PBE0 run on ordered HgS0.5Se0.5 [#156], -1% uniaxial deformation along [0001] finished: computed band gap = 0.52 eV
vdW-DF-cx run on TaRuCuCo [#47], at 7.5 GPa finished: atomic volume = 12.7 Å^3/atom
DFT (PBEsol) run on beta-Mo2N, under uniaxial strain of +1.5% in the [100] direction, other dimensions fixed finished: mean distance to the closest neighbouring atom = 2.070 Å, min. N–1NN distance = 2.067 Å, maximum distance from N to its first-shell neighbors = 2.137 Å
DFT (PBEsol) run on ordered Sn0.125Si0.875C [#156] finished: electron band mass = 0.38 m_e
PET-OMat-S (machine-learned potential) run on AuGaTe2 [#187] (remark: doubtful: it includes the strain energy of another functional's geometry) finished: formation energy from the elements = 0.00 eV/atom
DFT (PBE) run on NbP [#109], (110)-plane biaxial strain: -1.5% finished: ε_⊥ (normal to the (110) plane) = 0.668 %
DFT (PBEsol) run on SnCaHf2O6 [#25], at 6 GPa finished: a-axis lattice constant = 3.999 Å, unit-cell edge length b = 5.709 Å, length of lattice vector c = 5.812 Å, calculated density = 7.657 g/cc, mean distance to the closest neighbouring atom = 2.042 Å, ⟨d_NN⟩ (Sn site, 12-fold coordination) = 2.888 Å
PET-MAD-S 1.6 (machine-learned potential) run on SnSiGe2O8 [P2/m], +1.12% shear strain between [001] and [010] finished: energy relative to the unstrained structure = 0.554 meV per atom, shear stress = 1.649 GPa